DFT results

[r²SCAN] AlBO4Sr (#56), neutral Al vacancy, Al-rich: unrelaxed formation energy E_f = 13.37 eV, change in total magnetic moment = 1 μ_B
[r²SCAN] Ga5Lu3O12 (#230), neutral Ga vacancy, under gallium-rich conditions, 24d position at fractional coordinates 0.38, 0, 0.25: unrelaxed formation energy E_f = 9.83 eV, change in total magnetic moment = 1 μ_B
[r²SCAN] α-O6P2Zn (#15), neutral Zn vacancy, Zn-rich: unrelaxed formation energy E_f = 8.70 eV, change in total magnetic moment = 2 μ_B
[r²SCAN] CuInSe4Zn2 (#121), neutral Zn vacancy, Zn-rich: unrelaxed formation energy E_f = 2.67 eV, change in total magnetic moment = 0.0 μ_B
[r²SCAN] Cu3Si (Pmmn), neutral Cu vacancy, site 2a at 0.25 0.25 0.15, Cu-rich: unrelaxed formation energy E_f = 0.70 eV, change in total magnetic moment = 0.0 μ_B
[r²SCAN] NiAs-type TiSe (P63/mmc), neutral Ti vacancy, Ti-rich (remark: Another defect let the crystal relax to a form that is 12 meV per atom lower, so the crystal is unstable at 0 K, and these numbers are for the undistorted form): unrelaxed formation energy E_f = 0.78 eV, change in total magnetic moment = 1 μ_B
[r²SCAN] Mn5ON4 (Immm), neutral N vacancy, site 4j at 0.5 0 0.3, N-rich: unrelaxed formation energy E_f = 1.02 eV, change in total magnetic moment = 0.2 μ_B
[r²SCAN] Ga10O20PdSr3 (#12), neutral O vacancy, under O-rich conditions, 4i site with fractional coordinates 0.43, 0, 0.6: unrelaxed formation energy E_f = 4.01 eV, change in total magnetic moment = 0.0 μ_B
[r²SCAN] MgPd5Sc4 (#123), neutral Pd vacancy, Pd-rich environment, lattice site 2h, frac. coords 0.5 0.5 0.1: unrelaxed formation energy E_f = 1.96 eV, change in total magnetic moment = 0.0 μ_B
[r²SCAN] ordered Sr0.5Ca0.5O (#166), neutral O vacancy, O-rich: unrelaxed formation energy E_f = 7.21 eV, change in total magnetic moment = 0.0 μ_B
[r2SCAN+rVV10] Cd4Te3Se (P-43m), neutral Te vacancy, Te-rich: unrelaxed formation energy E_f = 3.61 eV, change in total magnetic moment = 0.0 μ_B
[r²SCAN] LiNbO3-type O3TiZn, neutral O vacancy, O-rich: unrelaxed formation energy E_f = 5.85 eV, change in total magnetic moment = 0.0 μ_B
[r²SCAN] orthorhombic CaO3Sn, neutral O vacancy, under oxygen-rich conditions, 8d position at fractional coordinates 0.2, 0.55, 0.7: unrelaxed formation energy E_f = 5.05 eV, change in total magnetic moment = 0.0 μ_B
[r²SCAN] Pt3Ta (#59), neutral Pt vacancy, 2b site (0.25, 0.75, 0.16), under Pt-rich conditions: unrelaxed formation energy E_f = 1.65 eV, change in total magnetic moment = 0.0 μ_B
[r²SCAN] Au3Mn2Pd7 (#69), neutral Au vacancy, 4b site (0, 0, 0.5), under Au-rich conditions: unrelaxed formation energy E_f = 1.61 eV, change in total magnetic moment = 0.0 μ_B
[r²SCAN] SiTi2 (#140), neutral Ti vacancy, Ti-rich: unrelaxed formation energy E_f = 4.23 eV
[r²SCAN] Ba2WO5 (Pnma), neutral W vacancy, W-rich: unrelaxed formation energy E_f = 18.91 eV, change in total magnetic moment = 0.0 μ_B
[r²SCAN] Bi7F11O5 (#5), neutral O vacancy, Wyckoff 4c, x = 0.11, y = 0.73, z = 0.95, oxygen-rich: unrelaxed formation energy E_f = 4.25 eV, change in total magnetic moment = 0.0 μ_B
[r²SCAN] Al3Pt2 (#164), neutral Al vacancy, 1a site (0, 0, 0), Al-rich conditions: unrelaxed formation energy E_f = 2.55 eV, change in total magnetic moment = 0.0 μ_B
[r²SCAN] Ge2LaMn2 (#139), neutral La vacancy, La-rich: unrelaxed formation energy E_f = 4.15 eV, change in total magnetic moment = 0.0 μ_B
[r²SCAN] Zr2CuSi4 (Cmcm), neutral Si vacancy, site 4c at 0 0.48 0.25, Si-rich: unrelaxed formation energy E_f = 1.69 eV, change in total magnetic moment = 0.0 μ_B
[r²SCAN] ordered Mg0.25Zn0.75S (#6), neutral S vacancy, 1b site (0.13, 0.5, 0.18), under S-rich conditions: unrelaxed formation energy E_f = 4.66 eV, change in total magnetic moment = 0.0 μ_B
[r²SCAN] F6O9Si2TiY4 (#63), neutral Y vacancy, 8g site at (0.13, 0.21, 0.25), under Y-rich conditions: unrelaxed formation energy E_f = 18.55 eV, change in total magnetic moment = 1 μ_B
[r²SCAN] B2 AlRh (#221), neutral Al vacancy, Al-rich: unrelaxed formation energy E_f = 2.28 eV, change in total magnetic moment = 0.0 μ_B
[r²SCAN] Al2Ba (#227), neutral Ba vacancy, Ba-rich: unrelaxed formation energy E_f = 2.33 eV
[r²SCAN] BaO6Ta4 (#123), neutral O vacancy, Wyckoff 1c, x = 0.5, y = 0.5, z = 0, oxygen-rich: unrelaxed formation energy E_f = 5.96 eV, change in total magnetic moment = 0.0 μ_B
[r2SCAN+rVV10] Ba2GaS5Y (#2), neutral S vacancy, under S-rich conditions, 2i site with fractional coordinates -0.01, 0.24, 0.49: unrelaxed formation energy E_f = 3.34 eV, change in total magnetic moment = 0.0 μ_B
[r²SCAN] B4BaO12Sb2 (#15), neutral O vacancy, 8f (0.19, 0.18, 0.15), under oxygen-rich growth conditions: unrelaxed formation energy E_f = 4.25 eV, change in total magnetic moment = 0.0 μ_B
[r2SCAN+rVV10] CrGeTe3 (#148), neutral Te vacancy, Te-rich: unrelaxed formation energy E_f = 2.39 eV, change in total magnetic moment = 0.0 μ_B
[r²SCAN] Cr2CuSe4 (#227), neutral Cu vacancy, Cu-rich: unrelaxed formation energy E_f = 1.21 eV, change in total magnetic moment = -0.6 μ_B
[r²SCAN] P3PrZn3 (#194), neutral P vacancy, under P-rich growth conditions, lattice site 2d (1/3, 2/3, 0.75): unrelaxed formation energy E_f = 2.90 eV
[r²SCAN] wurtzite BeO (P63mc), neutral Be vacancy, Be-rich: unrelaxed formation energy E_f = 10.10 eV, change in total magnetic moment = 2 μ_B